First-principles data

a regular Hf-O bond near the interface of HfO2 on Ge(001), 1.8 Å into the amorphous HfO2 from interface 1, the upper (001) face of Ge against HfO2, total charge 0, reaction: among the atoms of Hf-O + H2O, a step that breaks Ge-Ge, O-Hf, O-Hf, Hf-O and O-H and forms Ge-O, Hf-O, Hf-O and O-H | DFT-r2SCAN (remark: one path at one site in one model; an end point may not be fully relaxed; the path dips below its start; not checked against measurements) | formation energy of the initial state from the neutral site and gas-phase H2O: -0.67 eV
regular Si-O bond near the o-HfO2(100)/a-SiO2 interface, 0.6 Å into the amorphous SiO2 from interface 1, total charge 0, reaction: among the atoms of Si-O + H2O, a step that breaks Hf-O, Hf-O and O-H and forms Hf-O and O-H | DFT-HSE06 (remark: one path at one site in one model; not checked against measurements) | formation energy of the initial state from the neutral site and gas-phase H2O: -0.90 eV | relative energy of the final state (zero: separated neutral site and H2O gas molecule): 0.63 eV
O vacancy near the interface of HfO2/SiO2 on Si(001) (model 2), 0.5 Å into the Si from interface 1, the upper (001) face of Si against SiO2, total charge 0, reaction: Si-Si + H2O → Si-OH + H-Si | r²SCAN+rVV10 (remark: one path at one site in one model; not checked against measurements) | formation energy of the initial state from the neutral site and gas-phase H2O: -0.66 eV | ΔETS vs. neutral site + H2O(g): 0.74 eV | relative energy of the final state (zero: separated neutral site and H2O gas molecule): -0.90 eV
a regular Al-O bond near the interface of Al2O3 on Si(001), 1.8 Å into the amorphous Al2O3 from interface 1, the upper (001) face of Si against Al2O3, total charge 0, reaction: Al-O + H2O → Al-OH + H-O | r²SCAN+rVV10 (remark: one path at one site in one model; an end point may not be fully relaxed; the path dips below its start; not checked against measurements) | formation energy of the initial state from the neutral site and gas-phase H2O: -0.34 eV